Simulation summary

## MnRhCoGe in F-43m
DFT-PBEsol results
C44: 110.3 GPa
maximum local spin moment: 3.338 Bohr magnetons
polycrystalline Poisson's ratio ν (Hill average): 0.338

## Ta4Pt5Zn in P4/mmm, No. 123
PET-OMat-S (machine-learned potential) results
C44: 123.2 GPa
polycrystalline Poisson's ratio ν (Hill average): 0.290
speed of sound (longitudinal, polycrystalline): 4.427 km s⁻¹
S-wave velocity of the polycrystalline material: 2.407 km s⁻¹
ΘD (elastic): 316.8 K

## MnCoNi2 in I4/mmm, No. 139
PET-OMat-S (machine-learned potential) results
C44: 118.3 GPa
polycrystalline Poisson's ratio ν (Hill average): 0.277

## Cs2AlF5 in P4/mmm, No. 123
DFT-PBEsol results
C44: 15.97 GPa
polycrystalline Poisson's ratio ν (Hill average): 0.262
speed of sound (longitudinal, polycrystalline): 3.502 km s⁻¹
S-wave velocity of the polycrystalline material: 1.989 km s⁻¹
ΘD (elastic): 240.9 K
mh* (harmonic average over directions): 3.849 m_0

## SrAuP in P-6m2, No. 187
MACE-MPA-0 (machine-learned potential) results
C44: 29.30 GPa
polycrystalline Poisson's ratio ν (Hill average): 0.279
speed of sound (longitudinal, polycrystalline): 3.801 km s⁻¹
S-wave velocity of the polycrystalline material: 2.105 km s⁻¹
ΘD (elastic): 244.0 K

## Hg2ZnSTe2 in P3m1, No. 156
PET-MAD-S 1.6 (machine-learned potential) results
C44: 13.33 GPa
polycrystalline Poisson's ratio ν (Hill average): 0.338
speed of sound (longitudinal, polycrystalline): 3.099 km s⁻¹
S-wave velocity of the polycrystalline material: 1.531 km s⁻¹
ΘD (elastic): 165.0 K

## Hg4ZnSe2Te3 in R3m, No. 160
DFT-PBEsol results
C44: 13.67 GPa
polycrystalline Poisson's ratio ν (Hill average): 0.356
speed of sound (longitudinal, polycrystalline): 2.926 km s⁻¹
S-wave velocity of the polycrystalline material: 1.384 km s⁻¹
ΘD (elastic): 147.8 K

## Gd7RuI12 in R-3, No. 148
SevenNet-l3i5+D3(BJ) (machine-learned potential) results
C44: 8.61 GPa
polycrystalline Poisson's ratio ν (Hill average): 0.330

## SrCaAu2Sn2 in P-3m1, No. 164
PET-OMat-S (machine-learned potential) results
C44: 21.62 GPa
polycrystalline Poisson's ratio ν (Hill average): 0.261
speed of sound (longitudinal, polycrystalline): 3.250 km s⁻¹
S-wave velocity of the polycrystalline material: 1.850 km s⁻¹
ΘD (elastic): 206.5 K

## TaRh2Zn in I4/mmm, No. 139
PET-MAD-S 1.6 (machine-learned potential) results
C44: 135.1 GPa
polycrystalline Poisson's ratio ν (Hill average): 0.278
speed of sound (longitudinal, polycrystalline): 5.610 km s⁻¹
S-wave velocity of the polycrystalline material: 3.111 km s⁻¹
ΘD (elastic): 421.3 K

## Mg2LaAs2 in P-3m1, No. 164
PET-MAD-S 1.6 (machine-learned potential) results
C44: 43.16 GPa
polycrystalline Poisson's ratio ν (Hill average): 0.257
speed of sound (longitudinal, polycrystalline): 4.809 km s⁻¹
S-wave velocity of the polycrystalline material: 2.751 km s⁻¹
ΘD (elastic): 314.6 K

## W2Mo5 in I4/mmm, No. 139
PET-MAD-S 1.6 (machine-learned potential) results
C44: 99.73 GPa
polycrystalline Poisson's ratio ν (Hill average): 0.282
speed of sound (longitudinal, polycrystalline): 5.130 km s⁻¹
S-wave velocity of the polycrystalline material: 2.827 km s⁻¹
ΘD (elastic): 373.3 K